Computed values

We ran LDA on AgLi2LaP2 in P-3m1 and found that its elastic stiffness constant C44 is 32.36 GPa, its Hill-averaged Poisson ratio is 0.341, its aggregate compressional wave velocity V_P is 4.590 km/s, its v_t (polycrystal) is 2.255 km/s and its Debye temperature from elastic constants is 293.8 K.
When Mg3CuGa3Ge2 in P-62m is calculated with MACE-MPA-0 (machine-learned potential), the elastic stiffness constant C44 is 22.67 GPa, the Hill-averaged Poisson ratio is 0.354, the aggregate compressional wave velocity V_P is 4.070 km/s, the v_t (polycrystal) is 1.936 km/s and the Debye temperature from elastic constants is 247.5 K.
We ran PET-OMAD-S (machine-learned potential) on Cd5ZnS2Te4 in P3m1 and found that its elastic stiffness constant C44 is 13.01 GPa, its Hill-averaged Poisson ratio is 0.347, its aggregate compressional wave velocity V_P is 3.456 km/s, its v_t (polycrystal) is 1.672 km/s and its Debye temperature from elastic constants is 180.4 K.
We ran PET-OMat-S (machine-learned potential) on CaCuAsN in P4/nmm, #129 and found that its elastic stiffness constant C44 is 38.07 GPa, its Hill-averaged Poisson ratio is 0.316, its aggregate compressional wave velocity V_P is 5.179 km/s, its v_t (polycrystal) is 2.686 km/s and its Debye temperature from elastic constants is 354.2 K.
We ran PET-OMat-S (machine-learned potential) on Zn3Se2Te in P3m1 and found that its elastic stiffness constant C44 is 21.07 GPa, its Hill-averaged Poisson ratio is 0.288, its aggregate compressional wave velocity V_P is 3.971 km/s, its v_t (polycrystal) is 2.166 km/s and its Debye temperature from elastic constants is 244.0 K.
We ran MACE-MPA-0 (machine-learned potential) on Ni3InSi2 in P6/mmm and found that its elastic stiffness constant C44 is 63.41 GPa, its Hill-averaged Poisson ratio is 0.277, its aggregate compressional wave velocity V_P is 5.948 km/s, its v_t (polycrystal) is 3.302 km/s and its Debye temperature from elastic constants is 451.3 K.
We ran PET-OMat-S (machine-learned potential) on CoPdAg2In in P3m1, #156 and found that its elastic stiffness constant C44 is 25.55 GPa, its Hill-averaged Poisson ratio is 0.402, its aggregate compressional wave velocity V_P is 3.573 km/s, its v_t (polycrystal) is 1.449 km/s and its Debye temperature from elastic constants is 184.2 K.
We ran MACE-MPA-0 (machine-learned potential) on Hf3In2Al in P4/mmm, #123 and found that its elastic stiffness constant C44 is 83.26 GPa, its Hill-averaged Poisson ratio is 0.282, its aggregate compressional wave velocity V_P is 4.132 km/s, its v_t (polycrystal) is 2.277 km/s and its Debye temperature from elastic constants is 275.2 K.
We ran MACE-MPA-0 (machine-learned potential) on Pt2CoAl in P4/mmm, #123 and found that its elastic stiffness constant C44 is 116.0 GPa, its Hill-averaged Poisson ratio is 0.318, its aggregate compressional wave velocity V_P is 4.956 km/s, its v_t (polycrystal) is 2.561 km/s and its Debye temperature from elastic constants is 353.9 K.
When Cu2HgSiSe4 in I-42m, #121 is calculated with PBEsol, the elastic stiffness constant C44 is 34.14 GPa, the Hill-averaged Poisson ratio is 0.340, the aggregate compressional wave velocity V_P is 4.027 km/s, the v_t (polycrystal) is 1.981 km/s and the Debye temperature from elastic constants is 235.9 K.
When Pb3ZnSTe3 in R3m is calculated with PBEsol, the elastic stiffness constant C44 is 19.13 GPa, the Hill-averaged Poisson ratio is 0.384, the aggregate compressional wave velocity V_P is 2.946 km/s, the v_t (polycrystal) is 1.280 km/s and the Debye temperature from elastic constants is 140.9 K.
We ran MACE-MPA-0 (machine-learned potential) on Sc5AlSb6 in R3, #146 and found that its elastic stiffness constant C44 is 13.20 GPa, its Hill-averaged Poisson ratio is 0.386, its aggregate compressional wave velocity V_P is 3.956 km/s, its v_t (polycrystal) is 1.704 km/s and its Debye temperature from elastic constants is 181.3 K.
We ran PBEsol on KLiS in P4/nmm, #129 and found that its elastic stiffness constant C44 is 16.20 GPa, its maximum phonon frequency at Γ (simulation cell) is 410.5 1/cm, its Hill-averaged Poisson ratio is 0.241, its aggregate compressional wave velocity V_P is 5.220 km/s, its v_t (polycrystal) is 3.049 km/s and its Debye temperature from elastic constants is 364.8 K.
When Ta4AuC2P in P-6m2, #187 is calculated with PET-OMat-S (machine-learned potential), the elastic stiffness constant C44 is 112.1 GPa, the Hill-averaged Poisson ratio is 0.292, the aggregate compressional wave velocity V_P is 4.964 km/s, the v_t (polycrystal) is 2.688 km/s and the Debye temperature from elastic constants is 367.9 K.
When ordered In0.5Ga0.5S in R3m, #160 is calculated with SevenNet-l3i5+D3(BJ) (machine-learned potential), the elastic stiffness constant C44 is 5.50 GPa and the Hill-averaged Poisson ratio is 0.333.
We ran PET-MAD-S 1.6+D3(BJ) (machine-learned potential) on ordered Sc0.2In0.6Ga0.2N in R3m, #160 and found that its elastic stiffness constant C44 is 44.55 GPa, its Hill-averaged Poisson ratio is 0.331, its aggregate compressional wave velocity V_P is 6.030 km/s, its v_t (polycrystal) is 3.032 km/s and its Debye temperature from elastic constants is 416.1 K.
We ran r2SCAN on wurtzite AlN in P63mc and found that its elastic stiffness constant C44 is 124.3 GPa, its Hill-averaged Poisson ratio is 0.239, its aggregate compressional wave velocity V_P is 10.92 km/s, its v_t (polycrystal) is 6.393 km/s and its Debye temperature from elastic constants is 967.3 K. In the lab, AlN (P63mc) shows a C44 of 125 GPa, a Poisson's ratio of 0.25 (ceramic, hot-pressed), a longitudinal speed of sound of 10.73 km/s (ceramic, sample density 3.254 g/cm3), a transverse speed of sound of 6360 m/s and a Debye temperature of 1150 K (wurtzite).
When CdInPTe in R3m, #160 is calculated with PET-OMat-S (machine-learned potential), the elastic stiffness constant C44 is 13.12 GPa, the Hill-averaged Poisson ratio is 0.321, the aggregate compressional wave velocity V_P is 3.582 km/s, the v_t (polycrystal) is 1.841 km/s and the Debye temperature from elastic constants is 195.5 K.
When KTlHfF6 in P312, #149 is calculated with PET-MAD-S 1.6 (machine-learned potential), the elastic stiffness constant C44 is 8.47 GPa, the Hill-averaged Poisson ratio is 0.330, the aggregate compressional wave velocity V_P is 2.627 km/s, the v_t (polycrystal) is 1.322 km/s and the Debye temperature from elastic constants is 163.6 K.
When CsMg4PAs2 in P4/mmm, #123 is calculated with MACE-MPA-0 (machine-learned potential), the elastic stiffness constant C44 is 7.38 GPa, the Hill-averaged Poisson ratio is 0.227, the aggregate compressional wave velocity V_P is 3.534 km/s, the v_t (polycrystal) is 2.099 km/s and the Debye temperature from elastic constants is 231.0 K.
We ran PET-OMAD-S (machine-learned potential) on ScAlO3 in R3c, #161 and found that its elastic stiffness constant C44 is 101.9 GPa, its Hill-averaged Poisson ratio is 0.272, its aggregate compressional wave velocity V_P is 8.818 km/s, its v_t (polycrystal) is 4.936 km/s and its Debye temperature from elastic constants is 765.7 K. Experimentally, ScAlO3 (Pnma) has a longitudinal speed of sound of 9.25 km/s (polycrystal, bulk density 4.15 g/cm3). Experimentally, ScAlO3 (perovskite, Pnma) has a transverse speed of sound of 5.72 km/s (isotropic aggregate).
We ran PET-OMAD-S (machine-learned potential) on ordered In0.5Ga0.5Se in R3m, #160 and found that its elastic stiffness constant C44 is 21.71 GPa, its Hill-averaged Poisson ratio is 0.314, its aggregate compressional wave velocity V_P is 3.382 km/s, its v_t (polycrystal) is 1.761 km/s and its Debye temperature from elastic constants is 207.4 K.
When Rb2AlH5 in P4/mmm, #123 is calculated with PET-OMAD-S (machine-learned potential), the elastic stiffness constant C44 is 19.97 GPa, the Hill-averaged Poisson ratio is 0.163, the aggregate compressional wave velocity V_P is 3.985 km/s, the v_t (polycrystal) is 2.530 km/s and the Debye temperature from elastic constants is 323.2 K.
We ran SevenNet-l3i5 (machine-learned potential) on CaSnSeO6 in P312, #149 and found that its elastic stiffness constant C44 is 35.55 GPa, its Hill-averaged Poisson ratio is 0.302, its aggregate compressional wave velocity V_P is 5.839 km/s, its v_t (polycrystal) is 3.109 km/s and its Debye temperature from elastic constants is 437.1 K.
When ordered Zn0.4Hg0.6Te in I-4m2, #119 is calculated with PBEsol, the elastic stiffness constant C44 is 24.07 GPa, the Hill-averaged Poisson ratio is 0.332, the aggregate compressional wave velocity V_P is 3.071 km/s, the v_t (polycrystal) is 1.542 km/s and the Debye temperature from elastic constants is 162.7 K.
When BaMgAu2 in R-3m is calculated with PET-OMat-S (machine-learned potential), the elastic stiffness constant C44 is 16.97 GPa, the Hill-averaged Poisson ratio is 0.295, the aggregate compressional wave velocity V_P is 2.854 km/s, the v_t (polycrystal) is 1.540 km/s and the Debye temperature from elastic constants is 169.2 K.
When Li2CdZnAs2 in R3m is calculated with PET-MAD-S 1.6 (machine-learned potential), the elastic stiffness constant C44 is 35.20 GPa, the Hill-averaged Poisson ratio is 0.216, the aggregate compressional wave velocity V_P is 4.576 km/s, the v_t (polycrystal) is 2.755 km/s and the Debye temperature from elastic constants is 340.8 K.
When La2AlTe in P4/mmm, #123 is calculated with PBEsol, the elastic stiffness constant C44 is 12.76 GPa, the directionally averaged bare plasma frequency is 3.134 eV, the basal-plane Drude plasma energy ħω_p is 2.955 eV, the Drude ħω_p (c-axis component) is 3.465 eV, the ρ × λ (directional average) is 20.82 10⁻¹⁶ Ω m² and the in-plane ρλ product is 22.58 10⁻¹⁶ Ω m².
We ran PET-OMat-S (machine-learned potential) on Ni2AuGa in P4/mmm, #123 and found that its elastic stiffness constant C44 is 89.70 GPa, its Hill-averaged Poisson ratio is 0.318, its aggregate compressional wave velocity V_P is 4.548 km/s, its v_t (polycrystal) is 2.349 km/s and its Debye temperature from elastic constants is 330.2 K.
We ran SevenNet-l3i5 (machine-learned potential) on CsRbSn2O3 in R-3m, #166 and found that its elastic stiffness constant C44 is 8.83 GPa, its Hill-averaged Poisson ratio is 0.246, its aggregate compressional wave velocity V_P is 3.053 km/s, its v_t (polycrystal) is 1.772 km/s and its Debye temperature from elastic constants is 197.2 K.
When ordered LiBeP0.5As0.5 in P4mm, #99 is calculated with PET-OMat-S (machine-learned potential), the elastic stiffness constant C44 is 43.50 GPa, the Hill-averaged Poisson ratio is 0.189, the aggregate compressional wave velocity V_P is 6.485 km/s, the v_t (polycrystal) is 4.017 km/s and the Debye temperature from elastic constants is 551.2 K.
When LiCuSe in F-43m, #216 is calculated with SG4, the elastic stiffness constant C44 is 40.55 GPa, the Hill-averaged Poisson ratio is 0.282, the aggregate compressional wave velocity V_P is 4.577 km/s, the v_t (polycrystal) is 2.521 km/s and the Debye temperature from elastic constants is 333.2 K.